Compound & Symmetry & Case & Functional & Remark & Result & experiment \\
\hline
In10Sn4Bi & I4/m & - & optB88-vdW & doubtful: it includes the strain energy of another functional's geometry & enthalpy of formation 0.1 eV per atom & - \\
MoGaO$_{4}$ (molybdenum gallium oxide) & I4$_{1}$md & (110) surface, d$_{slab}$ = 9.2 Å & MS-PBEl & - & net spin moment 0.2 μB/atom & - \\
Sr$_{2}$Ca$_{6}$Ir intermetallic & Fm-3m & - & TM & - & DOS within ~0.4 eV of E$_{F}$ 0.928 states/eV per atom & - \\
Ca$_{3}$Sn intermetallic & P6$_{3}$/mmc & (10-10) surface, d$_{slab}$ = 12.3 Å & r2SCAN+SOC & - & electron work function 2.9 eV & - \\
Hf3Zr2TiN6 & P-3m1 & P substituting for N (site 3 of 3), 1 in 24 & r²SCAN & doubtful & substitutional energy 3.0 eV & - \\
zircon-type scandium arsenate & I4$_{1}$/amd & - & PBEsol & - & bulk modulus B$_{0}$ 156 GPa & - \\
Nb$_{3}$PS$_{6}$ & P2$_{1}$/m & - & MVS & - & DOS within ~0.4 eV of E$_{F}$ 0.420 states/eV per atom & - \\
B1 indium(III) arsenide & - & $\mathrm{Se_{As}}$ center, substituted fraction x = 1/16 & MS-PBEl & doubtful: it includes the strain energy of another functional's geometry & substitutional energy -1.0 eV & - \\
Bi$_{2}$ScS$_{4}$Cl (010) surface & C2/m & d$_{slab}$ = 3.9 Å & PBEsol & - & surface energy 0.3 J/m2 & - \\
KLiRhF$_{6}$ (potassium lithium rhodium fluoride) & P312 & (11-20) surface, d$_{slab}$ = 10.5 Å & HISS & - & maximum local spin moment 0.714 μB & - \\
Sb$_{3}$TeSe & P2/m & - & PET-MAD-S 1.6 (machine-learned potential) & doubtful: it relaxed to a cell whose proportions differ from the given one's by over 8% & volume per atom 30 A^3/atom & - \\
ordered In$_{0.5}$GaAl$_{0.5}$S$_{3}$ & C2/c & - & SevenNet-l3i5+D3(BJ) (machine-learned potential) & - & enthalpy of formation -0.8 eV per atom & - \\
La3Co2Ni4 & C2/m & - & HSE06 & - & DOS within ~0.4 eV of E$_{F}$ 0.488 states/eV per atom & - \\
Ti2IrAl3 & P63/mmc & - & r²SCAN & - & cell parameter a 5.143 Å; lattice constant c 8.114 Å & - \\
CaCuO$_{2}$ (calcium copper oxide) & P4/mmm & - & PBEsol+DMFT & - & maximum long-time d-shell magnetic moment in the paramagnetic phase 0.219 μB; maximum short-time (τ = 0) d-shell moment 0.788 μB & - \\
AlB2-type BaGa2 & P6/mmm & (11-20) surface, 8.7 Å film & HSE06 & doubtful: it includes the strain energy of another functional's geometry & surface energy 0.8 J/m2 & - \\
BaNbNiAs$_{2}$ (barium niobium nickel arsenide) & I-4m2 & neutral $\mathrm{Va_{Ba}}$ center, relative to the pure elements, supercell of 25 atoms & r²SCAN & - & energy of formation 2.2 eV & - \\
Ta$_{5}$W$_{5}$Mo$_{2}$ intermetallic & C2/m & neutral $\mathrm{Va_{Ta}}$ center (next to 2 Mo, 6 Ta and 6 W), relative to the pure elements, supercell of 36 atoms & r²SCAN & - & energy of formation 4.4 eV & - \\
Mn$_{3}$Fe$_{4}$ intermetallic & C2/m & (110) surface, d$_{slab}$ = 7.6 Å & PBEsol & - & electron work function 4.7 eV & - \\
BaIrGa6 & P4/mmm & La substituting for Ba, 1 in 4 & r²SCAN & - & DOS within ~0.4 eV of E$_{F}$ 0.359 states/eV per atom & - \\
PtIn$_{5}$ intermetallic & I4/mcm & - & PBEsol & - & enthalpy of formation -0.2 eV per atom & - \\
Nb$_{10}$Sn$_{7}$ intermetallic & P-31m & $\mathrm{Cd_{Sn}}$ center (6-fold site), substituted fraction x = 1/14 & r²SCAN & - & cell parameter a 8.203 Å; lattice constant c 5.739 Å; average distance from the impurity site to the 6 nearest atoms 2.751 Å; atomic volume change ΔΩ/Ω$_{0}$ 0.199 % & - \\
CsMg$_{2}$Zn$_{2}$As$_{3}$ (cesium magnesium zinc arsenide) & P-4m2 & neutral $\mathrm{Va_{As}}$ center (4-fold site), simulation box of 32 atoms & DD-r2SCANH & doubtful: a missing or small moment may come from starting with too little spin, or none & calculated maximum gap around the Fermi energy 0.503 eV; calculated E$_{gap}$ (HOMO-LUMO) 0.000 eV; total spin moment per cell 0.000 μB; maximum local spin moment 0.000 μB & - \\
Hf2Ta3Si4 & P21/c & (010) surface, 10.2 Å film & v2-sregTM & - & electron work function 3.8 eV & - \\
Al4CO4 & Cmc21 & (110) surface, 9.6 Å film & WC & - & conduction band minimum below the vacuum level 4.0 eV & - \\
Mg$_{2}$AuSn intermetallic & P4/mmm & (110) surface, d$_{slab}$ = 13.8 Å & MS-B86bl & - & DOS within ~0.2 eV of E$_{F}$ 0.346 states/eV per atom & - \\
Sr2Cu3Al6 & - & (10-10) film, about 13 Å thick (on the ordered crystal's own axes), with Ni for the outermost Cu & MGGAC & - & DOS within ~0.2 eV of E$_{F}$ 0.407 states/eV per atom & - \\
Ga4AlSb5 & I-4 & (100) surface, 4.8 Å film & HISS & - & calculated energy gap 0.4 eV & Al0.2Ga0.8Sb (alloy, F-43m): band gap = 0.94 eV (300 K, cast ingot, p-type 8.6e17 to 2.8e18 cm-3, optical) \\
Rh$_{4}$Al intermetallic & I4/m & (110) surface, d$_{slab}$ = 16.9 Å & r²SCAN & - & mean nearest-neighbor separation 2.591 Å; slab thickness d between the centres of the outermost atoms 15.61 Å; separation of the closest pair of atoms 2.487 Å & - \\
YMnFeGe$_{2}$ (yttrium manganese iron germanide) & I-4m2 & (100) surface, d$_{slab}$ = 3.9 Å & r²SCAN & - & electron work function 4.1 eV & - \\
V$_{2}$NiAu intermetallic & P4/mmm & neutral vanadium on the Au site, relative to the pure elements, supercell of 32 atoms & PET-OMat-S (machine-learned potential) & - & energy of formation 0.4 eV & - \\
Pd3Ni & C2/m & - & PBEsol & - & DOS within ~0.4 eV of E$_{F}$ 1.547 states/eV per atom; degree of spin polarisation around E$_{F}$ -40.80 %; maximum local spin moment 0.852 μB & - \\